DFT results

Task: estimate the PBEsol result for tetragonal MoCo$_{4}$Ni$_{3}$ (#139) (at 6 GPa).
Answer: electronic DOS in a window of about ±0.2 eV centered on the Fermi energy 1.070 states/eV per atom, spin polarization around the Fermi energy -40.93 % and highest spin moment of any atom 0.918 μB

Task: estimate the rev-vdW-DF2 result for trigonal Ti$_{4}$S$_{4}$Se$_{3}$Te (#156).
Answer: E$_{form}$ -1.3 eV atom⁻¹

Q: What does PBEsol give for tetragonal Ti$_{7}$Pb (#139)?
A: The atomic volume is 17 Å^3/atom.

Task: estimate the rev-vdW-DF2 result for rhombohedral Sc$_{2}$S$_{2}$Se (#166).
Answer: atomic volume 22 Å^3/atom

Task: estimate the AM05 result for monoclinic Ag$_{4}$Ge$_{2}$S$_{4}$TeSe (#8).
Answer: calculated E$_{g}$^dir 0.458 eV

Q: What does r2SCAN+rVV10 give for rhombohedral Ga$_{4}$SSe$_{3}$Te$_{2}$ (#160)?
A: The electronic DOS in a window of about ±0.2 eV centered on the Fermi energy is 0.246 states/eV per atom.

Q: What does AM05 give for Ru2CoAgAl6 (Amm2) (at 5 GPa)?
A: The electronic DOS in a window of about ±0.2 eV centered on the Fermi energy is 0.361 states/eV per atom.

Task: estimate the mBJ result for Mg2Ta2O7 (C2/m).
Answer: calculated band gap E$_{g}$ 5.2 eV

Task: estimate the MACE-MPA-0 (machine-learned potential) result for triclinic CuAgP$_{2}$O$_{4}$ (#1).
Answer: Hill shear modulus 17.66 GPa, Young's modulus (Voigt–Reuss–Hill average) 46.67 GPa, Poisson's ratio (Voigt–Reuss–Hill average) 0.322, speed of sound (longitudinal, polycrystalline) 4.133 km s⁻¹, transverse acoustic velocity v$_{T}$ in polycrystalline form 2.120 km s⁻¹ and Debye temperature Θ$_{D}$ from the average sound velocity 282.2 K

Task: estimate the PBEsol result for orthorhombic Mg$_{3}$Au$_{2}$Zn (#65) (-1% axial strain in the [010] direction).
Answer: strain-induced change in total energy 0.588 meV per atom and uniaxial stress (tension positive) -0.910 GPa

Q: What does r²SCAN give for orthorhombic Ti$_{6}$CdSn (#25)?
A: The E$_{form}$ is -0.2 eV atom⁻¹.

Q: What does PET-OMat-S (machine-learned potential) give for rhombohedral Sr$_{2}$IrPt (#160)?
A: The lowest zone-center optical phonon frequency (negative if imaginary) is 77.91 1/cm.